Simulation summary

Task: estimate the r2SCAN+rVV10 result for orthorhombic Cd2ZnTe2Se (Cmc21, No. 36).
Answer: single-crystal elastic constant C44 14.0 GPa, single-crystal elastic constant C55 14.1 GPa and single-crystal elastic constant C66 16.0 GPa

Task: estimate the DFT-r2SCAN result for monoclinic RuPSe (P21/c, No. 14).
Answer: single-crystal elastic constant C11 323 GPa, single-crystal elastic constant C12 76.5 GPa, single-crystal elastic constant C13 73.2 GPa, single-crystal elastic constant C22 392 GPa, single-crystal elastic constant C23 66.8 GPa and single-crystal elastic constant C33 339 GPa

Q: What does DFT-r2SCAN give for Y6Fe2Ga (Immm)?
A: The single-crystal elastic constant C44 is 37.1 GPa, the single-crystal elastic constant C55 is 33.7 GPa and the single-crystal elastic constant C66 is 30.1 GPa.

Task: estimate the DFT-r2SCAN result for hexagonal Cr4InGaC2 (P-6m2, No. 187).
Answer: single-crystal elastic constant C11 245 GPa, single-crystal elastic constant C12 76.4 GPa, single-crystal elastic constant C13 52.4 GPa, single-crystal elastic constant C33 239 GPa and single-crystal elastic constant C44 84.5 GPa

Task: estimate the DFT-r2SCAN result for orthorhombic HfCuB (Cmcm, No. 63).
Answer: single-crystal elastic constant C11 303 GPa, single-crystal elastic constant C12 122 GPa, single-crystal elastic constant C13 122 GPa, single-crystal elastic constant C22 327 GPa, single-crystal elastic constant C23 90.9 GPa and single-crystal elastic constant C33 383 GPa

Q: What does DFT-r2SCAN give for tetragonal TiTa2Rh (P4mm, No. 99)?
A: The single-crystal elastic constant C11 is 259 GPa, the single-crystal elastic constant C12 is 210 GPa, the single-crystal elastic constant C13 is 154 GPa, the single-crystal elastic constant C33 is 270 GPa, the single-crystal elastic constant C44 is 91.0 GPa and the single-crystal elastic constant C66 is 86.9 GPa.

Q: What does DFT-r2SCAN give for orthorhombic Ba3Al2GeSi (Imm2, No. 44)?
A: The single-crystal elastic constant C44 is 22.2 GPa, the single-crystal elastic constant C55 is 12.5 GPa and the single-crystal elastic constant C66 is 32.5 GPa.

Task: estimate the r2SCAN+rVV10 result for triclinic C9H4Cl3IO (P-1, No. 2).
Answer: single-crystal elastic constant C11 13.2 GPa, single-crystal elastic constant C12 7.3 GPa, single-crystal elastic constant C13 11.3 GPa, single-crystal elastic constant C22 19.6 GPa, single-crystal elastic constant C23 7.8 GPa and single-crystal elastic constant C33 20.7 GPa